Computed values

When ZnFe2MnN (P4/mmm) ((110) in-plane biaxial strain of +2%) is calculated with rMS-RPBEl, the magnetic moment is 1.58 μB per atom.

We ran GW (G₀W₀@HSE06) on Cu2CaSiSe4 (I-42m) (with the lattice vectors of CaCu2SiS4) (remark: doubtful: the k-mesh, or the interpolation on it, may be too coarse) and found that its computed smallest direct gap is 2.276 eV.

When ZnPt2Au (P4/mmm) is calculated with DFT-r2SCAN, the lowest optical phonon at the zone centre (negative if imaginary) is 82.92 cm⁻¹.

We ran DFT-r2SCAN on RhMoV6 (Cmmm) and found that its phonon-limited resistivity at 300 K is 16.4 μΩ cm.

We ran DFT-r2SCAN on Al2RuTi (F-43m) (pressure: 12 GPa) and found that its volume is 13.5 Å³ per atom.

We ran DFT-PBEsol on K3Br2Cl (Cmcm) and found that its formation energy is -1.87 eV per atom.

We ran DFT-PBEsol on BeHgS2 (R3m) (remark: without LO-TO splitting) and found that its highest zone-center phonon is 588 cm⁻¹.

We ran vdW-DF2 on CdBaOPo (P63mc) and found that its volume is 32.6 Å³ per atom.

We ran revTPSS on NaGeN (P63mc) and found that its volume is 14.4 Å³ per atom.

When Ni3PtO6 (R3) ((0001) in-plane biaxial strain of +3%) is calculated with r2SCAN+rVV10, the volume is 9.9 Å³ per atom.

We ran PET-OMat-S (machine-learned potential) on L12 Mn3Ge (biaxially strained by +2% in the (001) plane, cell otherwise fixed) and found that its energy relative to the unstrained cell is 11.92 meV/atom and its mean in-plane stress, positive in tension is 7.859 GPa.

We ran DFT-HSE06 on Zn3Mg2Se5 (R3m) and found that its computed smallest direct gap is 2.672 eV.